Computed values

wurtzite GaN in P63mc, Mn on Ga's site next to a vacancy of N, charge -1, spin 2, about C1 symmetry, nucleus: Mn with 3 N at 2.10 to 2.14 Å, part of the defect and with the most spin by PBEsol on HSE06 geometries (remark: transition-metal guests' couplings missed their lab check; may be spin-contaminated; the orbital term is left out, and may be large) => isotropic part of the manganese-55 hyperfine interaction -88.2 MHz, uniaxial hyperfine parameter b of manganese-55 (defined by A∥ = a + 2b) 16.3 MHz